{"compound": "breithauptite (nickel antimonide)", "system": "element: Sb", "method": "DFT (r2SCAN)", "range of the isomer shifts of ¹²¹Sb's sites [mm/s]": 0.00, "quadrupole coupling of ¹²¹Sb [mm/s]": 3.88}